{"formula": "BaCaZnIn", "sg": "F-43m", "xc": "PBEsol+D3", "density of states within about 0.2 eV of the Fermi level [states/eV per atom]": 0.770, "mean Fermi velocity [10⁵ m/s]": 4.193}
{"formula": "AlTa₂C MAX phase", "sg": "P6₃/mmc, hexagonal", "case": "Mg replacing Al, substituted fraction x = 1/8", "xc": "GGA-PBEsol", "density of states within about 0.4 eV of the Fermi level [states/eV per atom]": 0.315}